First-principles data

Within LDA, the FeNaO2(11-20) surface [R-3m, No. 166] (7.1 Å thin film) (remark: doubtful) is found to have a net magnetic moment μ of 0.48 μ_B/atom.

the AlGaP2(11-20) surface [P3m1, No. 156] (9.6 Å thin film) was studied in PBE+D3(BJ), where its IP equals 5.64 eV.

Bi3SbTe6 [R3m, No. 160] was studied in r2SCAN, where its computed widest DOS gap near the Fermi level EF equals 0.567 eV and its computed ε(lowest unoccupied) − ε(highest occupied) equals 0.567 eV.

Within PBE, TaWMo2 [Cmm2] is found to have a near-Fermi-level density of states (DOS, window half-width ≈ 0.2 eV) of 0.444 states/eV per atom, an average Fermi velocity of 6.853 10⁵ m/s, a Voigt–Reuss–Hill shear modulus of 113.9 GPa and a Young's modulus (Voigt–Reuss–Hill average) of 297.4 GPa.

Within r2SCAN, the NiTiGe(010) surface [Pnma, No. 62] (5.6 Å thin film) is found to have a computed energy band gap of 0.00 eV.

Sn2VS6 [C2/m, No. 12] was studied in PBE+D3(BJ), where its net magnetic moment μ equals 0.11 μ_B/atom.

the SnInAu(0001) surface [R-3m, No. 166] (15.3 Å thin film) was studied in PBE, where its electron work function equals 4.04 eV.

Within PBE, the Ru2P(010) surface [Pnma, No. 62] (5.8 Å thin film) is found to have a computed energy band gap of 0.00 eV.